DFT results

| crystal | case | method | remark | result |
|---|---|---|---|---|
| α-cristobalite SiO2(101) with 4.9 single silanols per nm² | band of the antisymmetric Ti-O stretch of O bonded to C and Ti (mixed with the O-C stretch of CH3 bonded to O; one mode per cell) at the reacting site after the step Hf-O-H* + Ti(OMe)4 → Hf-O-Ti(OMe)3* + MeOH (earlier: HfCl4 binds at O-H and loses Cl as HCl, then H2O replaces the grafted group's Cl with OH, releasing HCl (three times)), 1.6 nm² cell | DFT-PBEsol | not checked against measurements; the product may have lower forms; rough, from few k-points | infrared intensity (per cell, summed over both in-plane directions) 53 km/mol |
| pristine Si(001)(2×1) | band of the bend of SiH bonded to three Si (2 modes per cell) at the reacting site after the step AsH3(g) → AsH2* + H* (at the two atoms of one dimer (bare Si and bare Si)), 2.4 nm² cell | r2SCAN+rVV10 | not checked against measurements; the product may have lower forms | infrared intensity (per cell, field normal to the surface) 0.1 km/mol |
| β-Si3N4(10-10) with NH2 and NH coverages of 4.5 and 4.5 nm⁻² | band of the symmetric C-H stretch of CH3 bonded to N (the lower in wavenumber of 2 such; one mode per cell) at the reacting site after the step N-H* + Hf(NMe2)4 → N-Hf(NMe2)3* + HNMe2, 1.3 nm² cell | DFT-PBEsol | not checked against measurements; the product may have lower forms | infrared intensity (per cell, field normal to the surface) 0.1 km/mol |
| OH-terminated amorphous InGaZnO4 (6.9 OH nm⁻²) | band of the O-H stretch of OH bonded to Ga and Hf (one mode per cell) at the reacting site after the step O-H* + HfCl4 → O-HfCl3* + HCl, 1.2 nm² cell | r2SCAN+rVV10 | not checked against measurements; one small patch, and a learned potential made the glass; the product may have lower forms | infrared intensity (per cell, field normal to the surface) 15 km/mol |
| bare p(2x2) Ge(100) slab with buckled Ge–Ge dimers | band of the C-H stretch of CH3 bonded to N (the lower in wavenumber of 2 such; one mode per cell) at the reacting site after the step Hf(NEtMe)4 → Hf(NEtMe)3* + NEtMe*, 1.3 nm² cell | rev-vdW-DF2 | not checked against measurements; the product may have lower forms | infrared intensity (per cell, field normal to the surface) 1.0 km/mol |
| α-Al2O3(0001) (hydroxylated, bridging OH: 15.3 nm⁻²) | band of the rock of CH3 bonded to Al (mixed with the antisymmetric Al-O stretch of O bonded to three Al; bend of OH bonded to two Al; the highest in wavenumber of 3 such; one mode per cell) at the reacting site after the step O-SiMe3* + Al2Me6 → O-Al2Me5* + SiMe4 (earlier: SiMe3(NMe2) binds at O-H and loses NMe2 as HNMe2), 1.4 nm² cell | DFT-PBEsol | not checked against measurements; the product may have lower forms; rough, from few k-points | infrared intensity (per cell, summed over both in-plane directions) 140 km/mol |
| pristine hexagonal La2O3(0001) | band of the symmetric Mo-O stretch of O bonded to La and Mo (one mode per cell) at the reacting site after the step MoO2Cl2 → MoO2Cl* + Cl*, 1.2 nm² cell | rev-vdW-DF2 | not checked against measurements; the product may have lower forms | infrared intensity (per cell, field normal to the surface) 64 km/mol |
| hydroxyl-terminated monoclinic HfO2(-111) with 2.3 terminal and 2.3 bridged OH per nm² | band of the O-H stretch of OH bonded to Hf (one mode per cell) at the reacting site before the step O-H* + AlMe3 → O-AlMe2* + CH4, 1.3 nm² cell | rev-vdW-DF2 | not checked against measurements | infrared intensity (per cell, field normal to the surface) 12 km/mol |
| Ru(0001) surface with a (2×2) overlayer of O in hcp hollows at 0.25 ML coverage | band of the symmetric C-H stretch of CH3 bonded to Ru (one mode per cell) at the reacting site after the step InMe3 → InMe2* + Me*, 1.0 nm² cell | r2SCAN+rVV10 | not checked against measurements; the product may have lower forms | infrared intensity (per cell, field normal to the surface) 16 km/mol |
| bare W(110) | band of the Mo-Cl stretch of Cl bonded to Mo and W (mixed with the Mo-Cl stretch of Cl bonded to Mo and two W; one mode per cell) at the reacting site before the step MoCl3* → MoCl2* + Cl* (earlier: MoCl5 dissociates at its bond to Cl, then the fragment gives Cl to the face), 1.1 nm² cell | r2SCAN+rVV10 | not checked against measurements; one Cl had left the Mo atom beforehand, which the equation doesn't show | infrared intensity (per cell, field normal to the surface) 0.5 km/mol |
| pristine Mo(110) | band of the bend of NH bonded to two Mo and N (the higher in wavenumber of 2 such; one mode per cell) at the reacting site after the step N2H4 → NHNH2* + H* (N2H4 dissociates at a bond to H), 1.1 nm² cell | rev-vdW-DF2 | not checked against measurements; the product may have lower forms | infrared intensity (per cell, field normal to the surface) 0.0 km/mol |
| pristine Ir(111) | band of the bend of CH bonded to two C and Ru (mixed with the bend of CH bonded to two C and Ir; the 2nd highest in wavenumber of 6 such; one mode per cell) at the reacting site after the step RuCp2 → Ru(C5H5)* + C5H5*, 1.0 nm² cell | DFT-PBEsol | not checked against measurements; the product may have lower forms | infrared intensity (per cell, field normal to the surface) 0.0 km/mol |